First-principles data

monoclinic Ti4CrMoN6 (C2/m, No. 12) by PBEsol (remark: doubtful: the cell and its end members may not have kept one structure) -> mixing energy relative to Ti2CrN3 and Ti2MoN3 in the Immm structure 5.869 meV per atom